Simulation summary

| crystal | symmetry | theory | remark | mixing enthalpy with respect to R3m InAlP2 and R3m GaAlP2 [meV/atom] |
|---|---|---|---|---|
| Al2GaInP4 | #160 | PET-OMAD-S (machine-learned potential) | doubtful: the cell and its end members may not have kept one structure | 7.919 |